Calculated properties

rock-salt SrO (Fm-3m, #225), uniaxial strain ∥ [111]: -0.8%; PBEsol; strain energy Es 0.511 meV/atom; σ (uniaxial, tension positive) -1.079 GPa
Ga2Al2BAs5 (R3m, #160), (10-10) plane strained biaxially by +1.5%; r2SCAN; strain energy Es 4.966 meV/atom; average in-plane stress (tensile positive) 2.471 GPa
AlBNP (Pmc21, #26), (100) plane strained biaxially by +1.5%; SCAN+rVV10; strain energy Es 5.828 meV/atom; average in-plane stress (tensile positive) 5.546 GPa
zinc-blende CdSe (F-43m), -2% biaxial strain in the (110) plane; r2SCAN; strain energy Es 5.423 meV/atom; average in-plane stress (tensile positive) -1.490 GPa
YRhTe (F-43m), -2.4% biaxial strain in the (111) plane; PET-MAD-S 1.6 (machine-learned potential); strain energy Es 12.87 meV/atom; average in-plane stress (tensile positive) -3.926 GPa
stannite-type Cu2CdSiTe4, (110) plane strained biaxially by +2%; PBEsol; strain energy Es 6.684 meV/atom; average in-plane stress (tensile positive) 1.936 GPa
CuInSSe (I212121, #24), uniaxial strain ∥ [001]: -2.25%; CHGNet 0.3.0 (machine-learned potential); strain energy Es 0.475 meV/atom; σ (uniaxial, tension positive) -0.284 GPa
Hg2Zn4S3Se3 (P3m1, #156), uniaxial strain ∥ [0001]: -2%; PBEsol; strain energy Es 2.624 meV/atom; σ (uniaxial, tension positive) -1.836 GPa
GaAlN2 (R3m, #160), uniaxial strain ∥ [11-20]: -1%; r2SCAN; strain energy Es 1.117 meV/atom; σ (uniaxial, tension positive) -3.266 GPa
1T-PtTe2, sheared by +1.5% between the [1-100] and [11-20] axes; PET-MAD-S 1.6 (machine-learned potential); strain energy Es 0.676 meV/atom; tangential stress 0.559 GPa
AgTlTe (Pnma, #62), (001) plane strained biaxially by +1.6%; r2SCAN; strain energy Es 1.275 meV/atom; average in-plane stress (tensile positive) 0.435 GPa
CsKNaSb (P-3m1, #164), uniaxial strain ∥ [11-20]: -3%; LDA; strain energy Es 3.145 meV/atom; σ (uniaxial, tension positive) -0.903 GPa
Na2ZnSiS2Se2 (Fmm2, #42), (010) plane strained biaxially by +1.2%; PBEsol; strain energy Es 1.942 meV/atom; average in-plane stress (tensile positive) 1.066 GPa
polar orthorhombic HfO2 (Pca21, #29), -3% (001) biaxial strain, out-of-plane dimension fixed; PBEsol; strain energy Es 37.48 meV/atom; average in-plane stress (tensile positive) -19.46 GPa
anti-ReO3 Cu3N, (110) plane strained biaxially by +0.8%; PBEsol; strain energy Es 0.855 meV/atom; average in-plane stress (tensile positive) 1.374 GPa
CO2 (C2, #5), (001) plane strained biaxially by -1%; r2SCAN; strain energy Es 1.763 meV/atom; average in-plane stress (tensile positive) -3.123 GPa
Ir4P4Te3S (R3, #146), (0001) plane strained biaxially by +1.5%; BLYP; strain energy Es 5.900 meV/atom; average in-plane stress (tensile positive) 3.226 GPa
Nb4Mo3Pt (Pmmm), +3% biaxial strain in the (001) plane; MACE-MPA-0 (machine-learned potential); strain energy Es 29.42 meV/atom; average in-plane stress (tensile positive) 8.730 GPa
BaSe3 (P-421m, #113), uniaxial strain ∥ [100]: +2.4%; r2SCAN; strain energy Es 1.741 meV/atom; σ (uniaxial, tension positive) 0.786 GPa
InFeB2O6 (R-3, #148), uniaxial strain ∥ [11-20]: -1%; MACE-MPA-0 (machine-learned potential) (remark: not the ground state); strain energy Es 0.774 meV/atom; σ (uniaxial, tension positive) -2.469 GPa
2H-MoTe2 (P63/mmc), -1% biaxial strain in the (0001) plane; r2SCAN+rVV10; strain energy Es 2.690 meV/atom; average in-plane stress (tensile positive) -1.591 GPa
MgZn3Se3Te (Amm2), +3% biaxial strain in the (001) plane, other dimensions held; r2SCAN; strain energy Es 16.22 meV/atom; average in-plane stress (tensile positive) 3.244 GPa
MgHg4STe4 (Imm2, #44), uniaxial strain ∥ [001]: -2%; PBEsol+D3; strain energy Es 0.518 meV/atom; σ (uniaxial, tension positive) -0.262 GPa
CsKZrF6 (P312), -4.5% biaxial strain in the (10-10) plane; PBEsol; strain energy Es 6.163 meV/atom; average in-plane stress (tensile positive) -0.978 GPa